Calculated properties

Ge dangling bond with three Ge back-bonds in the near-interface region of Ge(001) covered by GeO2, 1.5 Å into the Ge from interface 2, total charge +1, reaction: Ge-H + H in a bond of the channel → bare Ge + H2
functional: HISS
remark: one path at one site in one model; not checked against measurements
energy of the transition state relative to the neutral dangling bond alone, H2 in the gas and a hole at the valence edge of Ge: 1.17 eV
energy of the final state relative to the neutral dangling bond alone, H2 in the gas and a hole at the valence edge of Ge: 0.41 eV